DFT results

| formula | case | theory | remark | result |
|---|---|---|---|---|
| bilayer of WSSe (Se-W-S from the bottom) on WSSe (S-W-Se from the bottom) with its upper layer shifted 1/6 of the cell's long diagonal from AbA AcA stacking | sites lettered from the bottom, anions in capitals, AbA BaB is at 1/3 | r2SCAN+rVV10 | not checked against measurements | stacking energy relative to AbA BaB 43.78 meV per unit cell; vertical distance between the nearest atomic planes of adjacent layers 3.623 Å |
| bilayer of WSSe (Se-W-S from the bottom) on MoSe2 in AbA AcA stacking | atomic planes listed from the bottom, A/B/C for anions, layers strained to share one in-plane unit cell | rev-vdW-DF2 | not checked against measurements; sensitive to the choice of valence shells | stacking energy relative to AbA BaB 73.25 meV per unit cell; vertical distance between the nearest atomic planes of adjacent layers 3.763 Å |
| antiparallel bilayer of H-MoTe2 midway between AbA BaB and AbA CbC stacking | stacking listed bottom to top, anions in uppercase | rev-vdW-DF2 in Quantum ESPRESSO on VASP's geometries | not checked against measurements; sensitive to the choice of valence shells | stacking energy relative to AbA BaB 34.50 meV per unit cell |
| bilayer of H-MoSTe (S-Mo-Te from the bottom) on MoSe2 with its upper layer shifted 7/12 of the cell's long diagonal from AbA AcA stacking | sites lettered from the bottom, anions in capitals, strained to a common lattice, AbA BaB is at 1/3 | r2SCAN+rVV10 | not checked against measurements | stacking energy relative to AbA BaB 15.47 meV per unit cell; vertical distance between the nearest atomic planes of adjacent layers 3.211 Å; ΔV (top vacuum − bottom vacuum) 1421.5 mV |
| bilayer of H-MoSTe (Te-Mo-S from the bottom) on WSe2 midway between AbA BaB and AbA CbC stacking | atomic planes listed from the bottom, A/B/C for anions, layers strained to share one in-plane unit cell | rev-vdW-DF2 | not checked against measurements; sensitive to the choice of valence shells | stacking energy relative to AbA BaB 33.40 meV per unit cell; vertical distance between the nearest atomic planes of adjacent layers 3.522 Å |
| antiparallel bilayer of WS2 in AbA CbC stacking | stacking listed bottom to top, anions in uppercase | optB86b-vdW | not checked against measurements; sensitive to the choice of valence shells | stacking energy relative to AbA BaB 17.72 meV per unit cell; vertical distance between the nearest atomic planes of adjacent layers 3.152 Å |
| an antiparallel bilayer of MoSe2 on WSe2 with its upper layer shifted 1/6 of the cell's long diagonal from AbA AcA stacking | sites lettered from the bottom, anions in capitals, strained to a common lattice, AbA BaB is at 1/3 | r2SCAN+rVV10 | not checked against measurements | stacking energy relative to AbA BaB 46.45 meV per unit cell; vertical distance between the nearest atomic planes of adjacent layers 3.600 Å; ΔV (top vacuum − bottom vacuum) -23.4 mV |
| antiparallel bilayer of WS2 on MoS2 midway between AbA BaB and AbA CbC stacking | atomic planes listed from the bottom, A/B/C for anions, layers strained to share one in-plane unit cell | RPA@PBEsol on r2SCAN+rVV10 geometries | not checked against measurements; sensitive to the layer spacing, which this method didn't relax | stacking energy relative to AbA BaB 18.32 meV per unit cell |